First-principles data

| compound | space group | case | method | calculated band gap [eV] |
|---|---|---|---|---|
| (010) orthorhombic CaYRhGa surface | No. 38 | 8.1 Å film | HSE12s | 0.0 |
| URuB4 | Cmmm | - | hybrid DFT (HSE06) | 0.0 |
| Sc4PtCu2Ga | R-3m | (10-10) surface, 4.0 Å film | r2SCAN+SOC | 0.0 |
| Hf6AgSb2 | P-62m | - | HSE12s | 0.0 |
| (001) monoclinic Ge2Si surface | No. 4 | 11.7 Å film, hydrogen-capped | TPSS | 1.3 |
| Sr6Sb3O2 | I4/mmm | (101) surface, 9.7 Å film | HISS | 0.0 |
| (100) tetragonal Ag2CuSnSe4 surface | No. 121 | 5.7 Å film | hybrid DFT (HSE06) | 0.0 |
| (100) orthorhombic Au2Ag surface | No. 62 | 8.7 Å film | hybrid DFT (HSE06) | 0.0 |
| (010) monoclinic PtAuAg2 surface | No. 12 | 7.1 Å film | hybrid DFT (HSE06) | 0.0 |
| Co2PtNi2 | - | film with its surfaces parallel to the (001) planes, about 8 Å thick ({110} on the underlying tetragonal axes), with Mn for the outermost Co | DFT (r2SCAN) | 0.0 |
| (10-10) trigonal Ru3CuAl2 surface | No. 164 | 3.6 Å film | HSE12s | 0.0 |
| monoclinic TiSn2S2Te4 | No. 12 | - | HSE06+D3(BJ) | 0.0 |
| orthorhombic Sb4SiSe4S4 | No. 44 | - | TPSSh | 1.2 |
| Co2ZrGe2 | I4/mmm | (100) surface, 7.5 Å film | DFT (LDA) | 0.0 |
| Pd4AgSn | - | film with its surfaces parallel to the (100) planes, about 8 Å thick (on the ordered crystal's own axes) | DFT (r2SCAN) | 0.0 |
| (110) tetragonal V8Co surface | No. 139 | 18.5 Å film | hybrid DFT (HSE06) | 0.0 |